According to r2SCAN, Nb5Ir (Cmmm) has an optical reflectivity R at 450 nm of 58 %, an optical reflectivity R at 550 nm of 68 %, an optical reflectivity R at 633 nm of 70 % and an optical reflectivity R at 650 nm of 70 %.